First-principles data

With r2SCAN+rVV10, we obtain for an F atom (bonded to 3 Mg of the surface; accepting an H bond from O) of reacted HF (split into F (on Mg) and H2O (with OH from the slab, with no bond to the surface)) on hydroxylated MgO(111) substrate with 13.1 × 10¹⁴ bridging OH groups/cm² (adsorbed at an areal density of 1.09/nm²) (remark: other products may be lower) a shortest F(adsorbate)–Mg(surface) bond length of 2.02 Å, a longest F–Mg(surf) bond length of 2.03 Å, a d(H···A) of the H-bond accepted from O of 1.69 Å and a height above the topmost non-hydrogen atom of the adsorbate-free surface of 0.0 Å.